First-principles data

| Crystal | Case | Theory | Remark | Formation energy at the metal gate Fermi level, chemical potential from Cl2 molecules [eV] |
|---|---|---|---|---|
| Cl interstitial in a TiN(001)/amorphous HfO2/TiN(001) stack containing 5.2 additional O per nm² | 2.3 Å from the electrode's outer plane at interface 1, 8.6×10¹³ per cm² | DFT (r2SCAN) | one site in one model; the defect moves or rebonds away from this site; includes a wider rearrangement of the stack; not checked against measurements | 0.33 |